We ran r²SCAN on an O atom (bonded to 1 In and 2 Ga; to 2 In and 2 Ga without the defect; 3.82 Å from the defect) at an O vacancy holding two H (charge +2; as one H on metal and a hydroxyl; the missing O was bonded to 4 In; nearest metals In at 2.1 Å, In at 2.2 Å, In at 2.3 Å, In at 2.6 Å and In at 3.6 Å) in amorphous indium-gallium oxide (2:1 In:Ga) (remark: not checked against measurements; a learned potential made the glass; without the cell's charged background, about 0.2 eV higher per unit of positive charge; with the core hole its sign may differ) and found that its initial-state O 1s core-level shift (CLS) from the mean O binding energy in the defect-free film is -0.42 eV and its initial-state O 1s core-level binding energy shift relative to the same atom in the defect-free structure is 0.09 eV.
When the (N_{O} + F_{i}) complex in m-HfO2 (charge -1, spin 1/2, on the O site with 3 Hf at a mean 2.08 Å, about C1 symmetry, nucleus: Hf with 6 O at 2.07 to 2.31 Å, 1 N at 2.10 Å and 1 F at 2.25 Å, 2.1 Å from the atom with the most spin) is calculated with r²SCAN on HSE06 geometries (remark: this charge is never the stable one; the isotropic part lacks core polarization), the A_iso(¹⁷⁷Hf) is 1.42 MHz and the ¹⁷⁷Hf anisotropic hyperfine parameter b (A∥ = a + 2b) is 2.26 MHz.
We ran r²SCAN+rVV10 on a substrate-free Hf0.5Zr0.5O2 film 8 cation layers thick, cut parallel to the (011) plane of the non-polar Pbcn crystal (indexed with a = 4.9 Å, b = 5.7 Å, c = 5.2 Å, alternating Hf/Zr layers, no adsorbates) (remark: not checked against measurements) and found that its bond length averaged over cation layer 1 counting inward from the surface with the higher vacuum level E_vac is 2.015 angstrom, its bond length averaged over cation layer 2 counting inward from the surface with the higher vacuum level E_vac is 2.065 angstrom, its bond length averaged over cation layer 3 counting inward from the surface with the higher vacuum level E_vac is 2.096 angstrom, its bond length averaged over cation layer 4 counting inward from the surface with the higher vacuum level E_vac is 2.084 angstrom, its bond length averaged over cation layer 5 counting inward from the surface with the higher vacuum level E_vac is 2.084 angstrom and its bond length averaged over cation layer 6 counting inward from the surface with the higher vacuum level E_vac is 2.096 angstrom.
We ran DD-r²SCAN on Rh on Si's site in diamond cubic Si in Fd-3m (net spin 1 μB at charge 0 and 0 μB at charge -1) (remark: such barriers missed their lab check, and real ones can be far lower) and found that its Marcus barrier for electron capture in charge state 0 is 0.00 eV and its non-radiative hole-capture barrier by Marcus theory, starting from charge state -1 is 0.74 eV.